wurtzite AlN in P63mc, Be on Al's site next to Ge on Al's site, charge -1, spin 1/2, about Cs symmetry, nucleus: Al with 4 N at 1.86 to 1.90 Å, 3.16 Å from the atom with the most spin, mean of 2 alike by r2SCAN on HSE06 geometries (remark: this charge is never the stable one) => ²⁷Al CQ 1.79 MHz, Voronoi spin population of the atom 0.011 electrons
alpha-Al2O3 in R-3c, La on Al's site next to a vacancy of O, charge -1, spin 1/2, about C1 symmetry, nucleus: Al with 5 O at 1.85 to 2.08 Å, 2.85 Å from the atom with the most spin by DD-PBE0 on HSE06 geometries => ²⁷Al CQ -12.4 MHz, Voronoi spin population of the atom 0.089 electrons